First-principles data

Calculations on ZnSiO3 [Pnma] with MACE-MPA-0 (machine-learned potential) yield a Debye temperature from elastic constants of 782.1 K.
With PET-OMat-S (machine-learned potential), we obtain for the (101) face of tetragonal Li₆S₂Se [I4/mmm] (4.0 Å film) a γ_surf of 0.41 J/m².
Calculations on a (0001)-oriented film of Ca₃Mg₄Y₂ (about 10 Å thick (on the ordered crystal's own axes), with Ba for the outermost Ca) with PBEsol+SOC yield a near-Fermi-level density of states (DOS, window half-width ≈ 0.2 eV) of 1.214 states/eV per atom.
With HSE, we obtain for a neutral Sc-on-Sb antisite (site 1 of 2) in Sc4Sb2PS [P2/m] (32-atom cell, from the pure elements) (remark: doubtful: it includes the strain energy of another functional's geometry) a defect formation enthalpy ΔH_f of 4.54 eV.
With GGA-PBEsol, we obtain for nitrogen replacing sulfur (N_S) in orthorhombic CuAlSTe [I2₁2₁2₁] (1 in 8) an energy of substitution of 1.36 eV.
With mBEEF, we obtain for sodium replacing calcium (Na_Ca) in cubic CaAgRhH₆ [F4̄3m] (1 in 8) (remark: doubtful: the moment doesn't fit the electron count, so bands are partly filled on this k-mesh) a M_tot per cell of 0.750 μB and a highest spin moment of any atom of 0.042 μB.
With HISS, we obtain for the (11-20) surface of CsRb3Au4 [R-3m] (11.5 Å film) a calculated minimum direct energy gap of 1.238 eV.
With r²SCAN, we obtain for Al substituting for Ga in WRu2Ga [P4/mmm] (1 in 8) an a of 2.985 Å, a c-axis length of 6.306 Å, an avg. dopant–NN distance (8 neighbors) of 2.593 Å and a relative change in volume per atom of -0.086 %.
Calculations on monoclinic Pb₃Sn₂S₃TeSe [Cm] with PET-MAD-S 1.6 (machine-learned potential) yield a v_t (polycrystal) of 1.552 km s⁻¹ and a Debye temperature from elastic constants of 169.1 K.
Calculations on zirconium replacing niobium (Zr_Nb) in rhombohedral NbMo₇ [R3̄m] (1 in 4) with r2SCAN+SOC (remark: doubtful: it includes the strain energy of another functional's geometry) yield an energy of substitution of 0.29 eV.
With HSE, we obtain for the (101) surface of AcZnAsO [P4/nmm] (11.3 Å film) an average nearest-neighbor distance of 2.443 Å, a distance between the top and bottom atomic planes of the slab of 10.33 Å and a shortest interatomic distance of 2.292 Å.
Calculations on the (100) face of monoclinic Rh₆CoPt₂ [C2/m] (5.4 Å film) with GGA-PBEsol yield a near-Fermi-level density of states (DOS, window half-width ≈ 0.2 eV) of 1.942 states/eV per atom, a spin polarisation near the Fermi level of -3.12 % and a highest spin moment of any atom of 1.897 μB.
Calculations on triclinic Ag₄Bi₂Sb₂TeSe₇ [P1] (middle pair) with r²SCAN (remark: doubtful: the reference from which the result counts may be unsound) yield a defect–defect interaction energy (negative if attractive) of 0.011 eV.
With r2SCANh, we obtain for manganese replacing lead (Mn_Pb) in pyrite-type lead(IV) oxide [Pa3̄] (1 in 8) a calculated largest energy gap near the Fermi level of 0.474 eV, a calculated E_LUMO − E_HOMO of 0.474 eV, a M_tot per cell of 3 μB and a highest spin moment of any atom of 2.852 μB. Experiment gives undoped PbO2 (β, P42/mnm) an optical gap of 1.7 eV.
With GGA-PBEsol, we obtain for the (001) face of triclinic VGa₂Al₈ [P1̄] (6.9 Å film) a near-Fermi-level density of states (DOS, window half-width ≈ 0.2 eV) of 0.554 states/eV per atom.
With GGA-PBEsol, we obtain for the (11-20) surface of Pb2SnSTe2 [P3m1] (4.4 Å film) a calculated bandgap of 1.24 eV.
Calculations on monoclinic UCrO₄ [P2₁/c] with PBEsol+SOC yield a magnetic moment of 0.61 μB/atom.
Calculations on a (100)-oriented film of Pt₂AgZn₂ (about 7 Å thick (on the ordered crystal's own axes), with Rh for the outermost Pt) with GGA-PBEsol yield a WF of 4.49 eV.
Calculations on a two-dimensional (2D) nanosheet of Mo₂Te₂SeS with HSE yield an a of 3.355 Å, a cell length b of 5.775 Å, an average nearest-neighbor distance of 2.512 Å, a geometric thickness (center to center of the outermost atoms) of 3.780 Å, an average distance between S and its 3 nearest neighbours of 2.395 Å and an average distance between Te and its 3 nearest neighbours of 2.702 Å.
With GGA-PBEsol, we obtain for the (110) face of tetragonal RuCo₂Ni₂Al₅ [P4mm] (6.2 Å film) a WF of 4.89 eV.
With GGA-PBEsol, we obtain for Sb substituting for Cu in infinite-layer SrCuO2 [P4/mmm] (12.5% Sb) a near-Fermi-level density of states (DOS, window half-width ≈ 0.4 eV) of 0.173 states/eV per atom.
Calculations on the (110) surface of Mn3Fe3Ni4 [P4/mmm] (3.5 Å film) with HSE yield a WF of 4.12 eV.
With N12, we obtain for monoclinic NiAuSn₃ [P2₁/c] a near-Fermi-level density of states (DOS, window half-width ≈ 0.4 eV) of 0.450 states/eV per atom.
With GGA-PBEsol, we obtain for the (100) face of tetragonal Ir₃RhIn₄ [I4/mmm] (4.6 Å film) a γ_surf of 1.42 J/m².